Calculated properties

At the AM05 level, BaZrNi10 in P6/mmm (+2% biaxial strain in the (0001) plane) shows a DOS near EF (about ±0.4 eV) of 1.252 states/eV per atom, an electron spin polarization in an energy window around EF of -34.51 % and a largest on-site spin moment of 0.387 μB. According to DFT-PBE, LiCuH2 in P4/mmm has a DOS near EF (about ±0.2 eV) of 0.065 states/eV per atom. According to DFT-PBE, GST225 (Ge2Sb2Te5) in P-1 (P-1 ordering, 61% unlike pairs) has an enthalpy of formation of -0.08 eV/atom. Measurements on Ge2Sb2Te5 (layered tetradymite-like, P-3m1) find a formation enthalpy of -96.16 kJ/mol (298 K, silver-saturated, extrapolated from 455-505 K, EMF of galvanic cells). At the PET-OMAD-S (machine-learned potential) level, W2GeSiO8 in Pmmm (remark: without LO-TO splitting) shows a highest optical phonon frequency at Γ of 810 1/cm. According to revPBE, W3Ge2Si4 in I4/mmm (biaxially strained by +2.25% in the (001) plane) has a DOS near EF (about ±0.2 eV) of 0.122 states/eV per atom. According to DFT-PBEsol, a 2D sheet of HgPSeS2 (in the HgSbSeS2 lattice) has a mean nearest-neighbour (NN) spacing of 2.161 angstrom, a vertical distance between the top and bottom atoms of 4.491 angstrom and an average of the 3 shortest interatomic distances from the P site of 2.090 angstrom. At the DFT-PBEsol level, Hg2MgHfSe4 in P-3m1 shows a density of 7.392 g/cm3, a mean nearest-neighbour (NN) spacing of 2.593 angstrom, a unit cell dimension a of 3.832 angstrom, a c-axis length of 16.25 angstrom and an average of the 2 shortest interatomic distances from the Hg site of 2.598 angstrom. At the MACE-MPA-0 (machine-learned potential) level, HfTi2SiO8 in C2/m (biaxially strained by -2% in the (001) plane) shows a strain energy Es of 8.972 meV atom⁻¹ and an average in-plane stress (tensile positive) of -6.899 GPa. According to DFT-PBE, CuPt-ordered Ga2AsSb in R3m (uniaxial strain ∥ [1-100]: -1%) has a DOS near EF (about ±0.2 eV) of 0.030 states/eV per atom, a strain energy Es of 0.749 meV atom⁻¹ and a uniaxial stress σ (positive in tension) of -0.822 GPa. According to DFT-PBEsol, HfTiMoN3 in P3m1 (biaxially strained by -1.5% in the (11-20) plane) has an out-of-plane strain ε⊥ for the (11-20) orientation of 1.606 %. At the vdW-DF level, BaAl2HfO6 in R32 shows a conduction-band effective mass of 0.65 m0. According to SevenNet-0 (machine-learned potential), BaSrNb2O6 in P4/mmm has a compression modulus of 170 GPa. At the DFT-PBEsol level, a sheet of BO2N (+0.5% uniaxial strain in its plane, at right angles to a shortest lattice vector) (remark: without LO-TO splitting) shows a highest optical phonon frequency at Γ of 1325 1/cm. According to PET-MAD-S 1.6+D3(BJ) (machine-learned potential), Zn2STe in P3m1 (remark: without LO-TO splitting) has a highest optical phonon frequency at Γ of 299 1/cm. According to DFT-PBEsol, rock-salt NbC in Fm-3m (remark: without LO-TO splitting) has a highest optical phonon frequency at Γ of 542 1/cm. Experimentally, NbC (Fm-3m) has a zone-centre TO phonon of 17 THz (zone-centre optical mode, TO and LO not distinguished). At the HSEsol level, YGaAl2N4 in P3m1 (uniaxial strain ∥ [0001]: -2%) shows a theoretical minimum direct energy gap of 3.594 eV.